{"formula": "YOF", "sg": "R-3m", "case": "Br migration by the interstitial mechanism, rhombohedral, charge -1", "xc": "DFT (r2SCAN)", "remark": "In r2SCAN a form with the displaced host atom further from the guest, or the host further rearranged, lies up to 0.3 eV below the lowest compact form", "migration barrier in the (0 0 1) plane [eV]": 0.87, "upper bound on the 3D migration barrier [eV]": 2.77}
{"formula": "HfSiO4", "case": "B migration by the interstitial mechanism, zircon-type, charge -1", "xc": "RPA+ on r²SCAN's orbitals", "remark": "this method missed its lab check", "activation energy for migration along [0 1 0] [eV]": 1.24}
{"formula": "rutile GeO2", "case": "P(i) diffusion, 3+ charge state", "xc": "CCSD(T) embedded in RPA+", "remark": "this method missed its lab check", "three-dimensional diffusion barrier [eV]": 3.02}
{"formula": "zinc-blende GaP", "case": "Sn(i) diffusion, 2+ charge state", "xc": "hybrid DFT (HSE06)", "three-dimensional migration energy [eV]": 1.35}
{"formula": "diamond-cubic Si", "case": "K(i) diffusion, 1+ charge state", "xc": "RPA+ on HSE06's orbitals", "three-dimensional diffusion barrier [eV]": 1.51}
{"formula": "SnO2", "case": "Co migration by the interstitial mechanism, rutile, charge +2, unpaired electrons: 3", "xc": "DFT (r2SCAN)", "remark": "this method missed its lab check", "activation energy for migration along [0 0 1] [eV]": 0.22}
{"formula": "tetragonal SnO", "case": "Cu(i) diffusion, 1+ charge state", "xc": "CCSD(T) embedded in RPA+", "remark": "this method missed its lab check", "migration barrier in the (0 0 1) plane [eV]": 0.65}
{"formula": "ordered ferroelectric Hf0.5Zr0.5O2", "case": "B(i) diffusion, 1- charge state", "xc": "hybrid DFT (HSE06)", "remark": "this method missed its lab check", "activation energy for migration along [0 0 1] [eV]": 1.56}
{"formula": "ordered zinc-blende Si0.5Ge0.5", "case": "Ar(i) diffusion, neutral charge state", "xc": "RPA+ on r²SCAN's orbitals", "three-dimensional diffusion barrier [eV]": 1.42}
{"formula": "wurtzite ZnO", "case": "Ge(i) diffusion, 2+ charge state", "xc": "RPA+ on r²SCAN's orbitals", "remark": "In r2SCAN a form with the displaced host atom further from the guest, or the host further rearranged, lies up to 0.3 eV below the lowest compact form; this method missed its lab check", "migration barrier in the (0 0 1) plane [eV]": 0.75}
{"formula": "zinc-blende BAs", "case": "Ge(i) diffusion, 2+ charge state", "xc": "hybrid DFT (HSE06)", "remark": "In r2SCAN a form with the displaced host atom further from the guest, or the host further rearranged, lies up to 0.7 eV below the lowest compact form", "three-dimensional migration energy [eV]": 1.85}
{"formula": "bixbyite Y2O3", "case": "Ru(i) diffusion, 1+ charge state, unpaired electrons: 1", "xc": "DFT (r2SCAN)", "remark": "If the spin changes on the way, to 3 unpaired electrons, the barrier in r2SCAN could be as low as 2.10 eV; If the spin changes on the way, to 3 unpaired electrons, the barrier in HSE06 could be as low as 2.14 eV", "three-dimensional migration energy [eV]": 2.27}
{"formula": "wurtzite GaN", "case": "In(i) diffusion, 3+ charge state", "xc": "hybrid DFT (HSE06)", "remark": "In r2SCAN a form with the displaced host atom further from the guest, or the host further rearranged, lies up to 0.3 eV below the lowest compact form", "migration barrier in the (0 0 1) plane [eV]": 1.07}
{"formula": "3C-SiC", "case": "Mo(i) diffusion, 1+ charge state, unpaired electrons: 1", "xc": "DFT (r2SCAN)", "three-dimensional migration energy [eV]": 1.72}
{"formula": "zinc-blende AlAs", "case": "P(i) diffusion, 1- charge state", "xc": "hybrid DFT (HSE06)", "three-dimensional diffusion barrier [eV]": 1.04}
{"formula": "zinc-blende InP", "case": "K(i) diffusion, 1+ charge state", "xc": "hybrid DFT (HSE06)", "three-dimensional diffusion barrier [eV]": 1.29}
{"formula": "polar orthorhombic HfO2", "case": "Ca(i) diffusion, 2+ charge state", "xc": "hybrid DFT (HSE06)", "remark": "r2SCAN's barrier changed by +0.47 eV from the smaller supercell to the larger, so it may not be converged in the cell's size; r2SCAN's value in the smaller cell, where this and the later corrections are taken, differs from the larger cell's by 0.48 eV; this method missed its lab check", "activation energy for migration along [0 0 1] [eV]": 2.18}
{"formula": "zinc-blende CdTe", "case": "B(i) diffusion, 3+ charge state", "xc": "DFT (r2SCAN)", "remark": "this method missed its lab check", "three-dimensional diffusion barrier [eV]": 1.03}
{"formula": "θ-Al2O3", "case": "Zn(i) diffusion, 2+ charge state", "xc": "RPA+ on HSE06's orbitals", "remark": "this method missed its lab check", "activation energy for migration along [0 1 0] [eV]": 0.94}
{"formula": "ordered zinc-blende In0.5Ga0.5As", "case": "Ru(i) diffusion, 2+ charge state", "xc": "hybrid DFT (HSE06)", "remark": "At the highest saddle the closed shell isn't the lowest electronic state; If the spin changes on the way, to 2 unpaired electrons, the barrier in r2SCAN could be as low as 0.74 eV; If the spin changes on the way, to 2 unpaired electrons, the barrier in HSE06 could be as low as 0.81 eV", "migration barrier in the (0 0 1) plane [eV]": 1.00}
{"formula": "tetragonal TiSrO3", "case": "O vacancy hopping, 2+ charge state", "xc": "RPA+ on r²SCAN's orbitals", "remark": "not checked against measurements", "migration barrier for a nearest-neighbor hop of 2.77 Å [eV]": 0.57}
{"formula": "zinc-blende BN", "case": "Cr(i) diffusion, neutral charge state", "xc": "DFT (r2SCAN)", "remark": "At the highest saddle the closed shell isn't the lowest electronic state", "three-dimensional migration energy [eV]": 4.39}
{"formula": "β-Ga2O3", "case": "Hf–vacancy pair moving on the Ga sublattice, 2- charge state", "xc": "RPA+ on HSE06's orbitals", "remark": "r2SCAN's barrier changed by -0.35 eV from the smaller supercell to the larger, so it may not be converged in the cell's size; r2SCAN's value in the smaller cell, where this and the later corrections are taken, differs from the larger cell's by 0.35 eV; this method missed its lab check", "activation energy for migration along [0 1 0] [eV]": 2.56}
{"formula": "ZnTe", "case": "P migration by the interstitial mechanism, zinc-blende, charge +1", "xc": "DFT (r2SCAN)", "remark": "this method missed its lab check", "three-dimensional diffusion barrier [eV]": 0.79}